Calculated properties

* IrPtPd2Si4 (Pm), neutral Ir vacancy, 32-atom cell: DFT-PBEsol density of states within about 0.4 eV of the Fermi level 0.224 states/eV per atom
* W2Mo2SeTe7 (Pm), Te_W× (next to 2 Mo and 6 Te), supercell of 24 atoms: rev-vdW-DF2 density of states within about 0.4 eV of the Fermi level 0.382 states/eV per atom